an intermediate of the gas-phase ligand exchange TaH2Cl3 + BH3 → TaH3Cl2 + BH2Cl, singlet, with both the old and the new bonds
functional: r2SCAN-D4//ωB97X-D3(BJ)
remark: not checked against measurements
relative enthalpy ΔH at 298 K (isolated reactants taken as zero): -90.2 kJ mol⁻¹

β-PbF2(111), reaction Pb(CH3)* + F* + Al(CH3)3(g) → Pb(CH3)2* + AlF(CH3)2(g) at a top Pb atom (originally bonded to 7 F), 1.35 nm² cell
functional: HSE06-D3(BJ)//r2SCAN+rVV10
remark: not checked against measurements; may include a rearrangement of the surface
ΔE of ligand uptake: -0.16 eV

second transition state for aqueous OH⁻ cleaving the Ge-Ge bond of the Ge model cluster Ge(GeH3)(OH)2-GeH3, no further explicit waters, etchant at 1 mol/L, associative path; at this point: Ge-Ge breaks
functional: B3LYP-D4/C-PCM
Ge–Ge(leaving group) distance: 3.200 angstrom
absolute value of the imaginary frequency: 67 cm-1

S-doped 3C-SiC (F-43m) with 3.12% of the Si sites substituted (1.5×10²¹ cm⁻³), ordered neutral dopants, r2SCAN lattice parameters of the pristine host, site symmetry 3m, spin-orbit coupling neglected
functional: HSE06 on r2SCAN geometries
remark: not checked against measurements
conduction-band velocity normalised to the undoped value, after correction for supercell folding, at the energy to which one electron per dopant would fill the band: 0.89
retained spectral weight (unfolded conduction band, at the level for 1 electron/dopant): 74 %
relative S weight in conduction-band states at the one-electron-per-dopant filling level: 8.1 %
fraction of the conduction band on the replaced host atom prior to doping, at the filling level for one electron per dopant: 2.2 %

rhombohedral YOF, point defect Er_Y, Δμi = 0 for all elements, relative to the elemental phases
functional: rev-vdW-DF2 with HSE06 band edges
remark: the guest's 4f shell is frozen; not checked against measurements
ΔHf (EF = E_VBM + Eg/2): 0.22 eV
equilibrium charge state for a mid-gap Fermi level: 0.00 e

Mg-decorated (10-13)[1-210] symmetric tilt grain boundary in hcp Ru, with 1.5 solute atoms per square nanometre
functional: r2SCAN
remark: this method missed its lab check
minimum segregation energy over all sites, relative to the most stable bulk Ru site (negative if bound): -0.66 eV

surface-hydroxylated α-Al2O3(0001) with bridge-bonded OH at an areal density of 15.3 nm⁻², band of the Al-O stretch of OH bonded to two Al (mixed with the bend of OH bonded to two Al; 2 modes per cell) at the reacting site before the step O-H* + O-Hf(OH)3* → (O)2Hf(OH)2* + H2O (earlier: HfCl4 binds at O-H and loses Cl as HCl, then H2O replaces the grafted group's Cl with OH, releasing HCl (three times)), cell covering 1.4 square nanometres
functional: rev-vdW-DF2
remark: not checked against measurements; less sure, as it couples to atoms that were held
surface-normal component of the infrared intensity per cell: 3.6 km/mol

monoclinic ZrO2 [P21/c], interstitial C, net spin 0 μB at charge +4 and 1 μB at charge +3, in a metastable form at charge +3
functional: r2SCAN
remark: one charge is never the lowest (negative U); such barriers missed their lab check, and real ones can be far lower
Marcus-theory energy barrier to electron capture, initial charge +4: 0.01 eV